With DFT-r2SCAN, we obtain for Y$_{7}$Pt$_{2}$Se$_{2}$ in No. 44 a mean interband ε2 from 800 to 2500 nm of 25.